Calculated properties

Crystal; Symmetry; Theory; Theoretical bandgap [eV]
monoclinic Al4CaSrO8; P2_1; G0W0 with spin-orbit coupling; 7.32
thortveitite-type magnesium diarsenate; -; an optimally tuned hybrid with spin-orbit coupling; 7.12
orthorhombic TiHfN; Cmmm; HSE06; 0.00
orthorhombic CdSrO2; Pnma; r2SCAN; 1.21
Mg8PbGe7As12P4; P1; r2SCANh; 1.65
orthorhombic CrPb31Se32; Fmm2; HSE06; 0.66
monoclinic tricalcium diphosphide (Ca3P2); C2/m; HSE06; 2.42
monoclinic Sn3In2S7; P2_1/m; DD-r2SCANH with spin-orbit coupling; 1.11